First-principles data

Within DFT (PBEsol), orthorhombic SrVSn2Si2 in No. 38 (using the SrTiSn2Si2 cell parameters) is found to have a total magnetic moment per atom of 0.39 μB/atom.
KLaSn2O6 in I-42m was studied in DFT (r2SCAN), where its calculated lowest direct bandgap equals 2.360 eV.
A freestanding sheet of HfVSe2Te2 was studied in DFT-LDA, where its total magnetic moment per atom equals 0.22 μB/atom.
YSc2In2N5 in Cm (+2% biaxial strain in the (001) plane) was studied in DFT (PBEsol), where its unit-cell parameter a equals 11.04 Å, its b equals 3.344 Å, its c-axis lattice parameter equals 7.948 Å, its mass per unit volume equals 6.257 g/cm^3, its mean nearest-neighbour distance equals 2.253 Å and its shortest Y–neighbor distance in the first coordination shell equals 2.313 Å.
Within DFT (PBEsol), rhombohedral PtNiCu3 in No. 160 is found to have a mean atomic volume of 12.1 A^3/atom.
tetragonal FePtCdPb in No. 99 was studied in DFT (r2SCAN), where its mean density of states in a window of roughly ±0.2 eV centred on EF equals 0.702 states/eV per atom, its mean Fermi speed equals 3.535 10⁵ m/s, its spin polarisation of the electronic states near the Fermi level equals -60.56 % and its maximum spin magnetic moment on a single atom equals 2.969 μB.
monoclinic ordered Mg0.2Zn0.8O in No. 8 (biaxially strained by -2% in the (100) plane) was studied in DFT (PBE), where its unit-cell parameter a equals 10.85 Å, its b equals 3.211 Å, its c-axis lattice parameter equals 7.841 Å, its mass per unit volume equals 5.019 g/cm^3, its mean nearest-neighbour distance equals 1.982 Å and its shortest O–neighbor distance in the first coordination shell equals 1.967 Å.
Within DFT (PBEsol), Ba3SrTa2O9 in P-3m1 (+0.8% biaxial strain in the (11-20) plane) is found to have an E_strained − E_unstrained of 1.040 meV/atom and a mean in-plane normal stress in the tension-positive convention of 1.356 GPa.